Compound; Space group; Case; Functional; Result
GaB₅N₆; No. 189; -; SCAN; calculated min. direct gap 4.357 eV
Ta₃VO₁₀; No. 6; external pressure of 10 GPa; MACE-MPA-0 (machine-learned potential); volume per atom 13.1 Å³ per atom